Calculated properties

V5Al2 (space group C2/m), (100) surface, 13.7 Å film by DFT-HSE06 => N(E) within ~0.2 eV of E$_F$ 0.584 states/eV per atom
Ga$_2$Pd$_2$PtRh, (110) film, roughly 7 angstroms thick, using the ordered phase's crystallographic axes, outermost gallium atoms replaced by indium by DFT-PBEsol => N(E) within ~0.2 eV of E$_F$ 0.663 states/eV per atom
AuMoV$_2$ (110) (space group P4/mmm, tetragonal), film 4.4 angstroms in thickness by DFT-HSE06 => N(E) within ~0.2 eV of E$_F$ 0.653 states/eV per atom
CaCu$_2$La$_2$O$_6$ (101) (space group I4/mmm, tetragonal), film 7.4 angstroms in thickness by DFT-PBEsol => N(E) within ~0.2 eV of E$_F$ 0.439 states/eV per atom
Hf$_5$MnSb$_2$ (101) (space group I4/mcm, tetragonal), film 7.3 angstroms in thickness by DFT-PBEsol => N(E) within ~0.2 eV of E$_F$ 0.945 states/eV per atom, largest local spin magnetic moment μ$_{spin}$ 0.000 Bohr magnetons
BaRh4Sn6 (space group I-42m), (001) surface, 4.8 Å film by DFT-PBEsol => N(E) within ~0.2 eV of E$_F$ 0.608 states/eV per atom
Co$_3$FePt (010) (space group P2$_1$/m, monoclinic), film 3.6 angstroms in thickness by DFT-r2SCAN => N(E) within ~0.2 eV of E$_F$ 0.737 states/eV per atom, spin polarization ratio near the Fermi energy -54.53 %, largest local spin magnetic moment μ$_{spin}$ 3.257 Bohr magnetons
CaCu$_3$ (11$\bar{2}$0) (space group R$\bar{3}$m, rhombohedral), film 8.2 angstroms in thickness by MVS (remark: doubtful) => N(E) within ~0.2 eV of E$_F$ 0.463 states/eV per atom
Co$_4$Ge$_4$ScSn$_2$ (001) (space group I$\bar{4}$2m, tetragonal), film 4.1 angstroms in thickness by DFT-HSE06 => N(E) within ~0.2 eV of E$_F$ 0.465 states/eV per atom
Zr (zirconium) (space group Fm$\bar{3}$m, cubic) by r2SCAN-L => N(E) within ~0.2 eV of E$_F$ 1.510 states/eV per atom, mean magnitude of the group velocity on the Fermi surface 4.670 10⁵ m/s
SnV$_7$ (100) (space group I4/mmm, tetragonal), film 10.6 angstroms in thickness by vdW-DF3-opt1 => N(E) within ~0.2 eV of E$_F$ 1.402 states/eV per atom
Ti3Ru4Al (space group I4/mmm) by DFT-r2SCAN => N(E) within ~0.2 eV of E$_F$ 0.363 states/eV per atom
PdZn$_3$ (space group I4/mmm, tetragonal) by r2SCAN-L => N(E) within ~0.2 eV of E$_F$ 0.222 states/eV per atom, mean magnitude of the group velocity on the Fermi surface 10.60 10⁵ m/s
In$_5$Sn$_6$ (110) (space group C2/m, monoclinic), film 5.4 angstroms in thickness by DFT-PBEsol => N(E) within ~0.2 eV of E$_F$ 0.510 states/eV per atom
Al$_4$Ni$_3$Ru$_2$Ti, (110) film, t ≈ 8 Å, outermost Al atoms replaced with Pt by DFT-PBEsol => N(E) within ~0.2 eV of E$_F$ 0.821 states/eV per atom
MnNi$_2$ (001) (space group I4$_1$/amd, tetragonal), film 21.5 angstroms in thickness by DFT-r2SCAN => N(E) within ~0.2 eV of E$_F$ 0.598 states/eV per atom, spin polarization ratio near the Fermi energy -40.90 %, largest local spin magnetic moment μ$_{spin}$ 3.960 Bohr magnetons
NSZr$_4$ (110) (space group I4$_1$md, tetragonal), film 8.4 angstroms in thickness by HISS => N(E) within ~0.2 eV of E$_F$ 0.656 states/eV per atom
GeNbTe$_4$ (space group Cmc2$_1$, orthorhombic), sheet, layer count 2 by DFT (LDA) => N(E) within ~0.2 eV of E$_F$ 0.457 states/eV per atom
LiO3 (space group Imm2), (100) surface, 4.1 Å film by DFT-HSE06 => N(E) within ~0.2 eV of E$_F$ 0.537 states/eV per atom
Co$_3$FePd$_3$ (100) (space group Imm2, orthorhombic), film 5.3 angstroms in thickness by DFT (LDA) => N(E) within ~0.2 eV of E$_F$ 1.178 states/eV per atom, spin polarization ratio near the Fermi energy -77.78 %, largest local spin magnetic moment μ$_{spin}$ 3.110 Bohr magnetons
GaPt$_2$Sc$_2$ (100) (space group Immm, orthorhombic), film 6.3 angstroms in thickness by DFT-r2SCAN => N(E) within ~0.2 eV of E$_F$ 0.692 states/eV per atom
ordered Hf$_{0.25}$Zr$_{0.5}$Ti$_{0.25}$N (110) (space group P4mm, tetragonal), film 11.2 angstroms in thickness by MS-PBEl => N(E) within ~0.2 eV of E$_F$ 0.376 states/eV per atom
WTi3C4 (space group I4/mmm), (100) surface, 8.6 Å film by DFT-r2SCAN => N(E) within ~0.2 eV of E$_F$ 0.232 states/eV per atom
Mg$_2$Rh$_2$Si (100) (space group P4/mbm, tetragonal), film 12.1 angstroms in thickness by DFT (LDA) => N(E) within ~0.2 eV of E$_F$ 0.563 states/eV per atom
AgBaF$_6$ (space group C2/m, monoclinic) by r2SCAN+D3(BJ) => N(E) within ~0.2 eV of E$_F$ 0.399 states/eV per atom
Co$_2$Hf$_2$Ir, (100) film, roughly 10 angstroms thick, using the ordered phase's crystallographic axes, outermost cobalt atoms replaced by iron by DFT-PBEsol => N(E) within ~0.2 eV of E$_F$ 1.015 states/eV per atom, spin polarization ratio near the Fermi energy -27.44 %, largest local spin magnetic moment μ$_{spin}$ 2.701 Bohr magnetons
CuAl2-type NiTa$_2$ (100), film 9.2 angstroms in thickness by DFT-PBEsol => N(E) within ~0.2 eV of E$_F$ 1.088 states/eV per atom
W$_2$C (ditungsten carbide), (11-20) film, t ≈ 10 Å, outermost W atoms replaced with Mo by DFT-HSE06 => N(E) within ~0.2 eV of E$_F$ 0.436 states/eV per atom
In$_2$LaPd$_4$ (101) (space group I4/mmm, tetragonal), film 13.1 angstroms in thickness by optB88-vdW => N(E) within ~0.2 eV of E$_F$ 0.484 states/eV per atom
trigonal Cd2 Eu1 Sb2 (space group No. 164) by DFT (LDA) => N(E) within ~0.2 eV of E$_F$ 0.399 states/eV per atom, spin polarization ratio near the Fermi energy 87.76 %, largest local spin magnetic moment μ$_{spin}$ 6.770 Bohr magnetons
Nb$_8$Ni (100) (space group I4/mmm, tetragonal), film 4.8 angstroms in thickness by HISS (remark: doubtful) => N(E) within ~0.2 eV of E$_F$ 0.674 states/eV per atom
AlIrNiY$_2$ (space group Imm2, orthorhombic) by DFT-r2SCAN => N(E) within ~0.2 eV of E$_F$ 0.711 states/eV per atom